A Zn atom (bonded to 5 O; 3.39 Å from the defect) at an O vacancy (charge +2; the missing O was bonded to 2 In, 1 Ga and 1 Zn; nearest metals Ga at 2.2 Å, Zn at 2.4 Å, In at 2.4 Å, In at 3.0 Å and Zn at 3.4 Å) in am-InGaZnO$_4$ was studied in HSE06 on r2SCAN geometries (remark: such values missed their lab check; a learned potential made the glass), where its C_Q (e²qQ/h) of ⁶⁷Zn equals 15.4 MHz.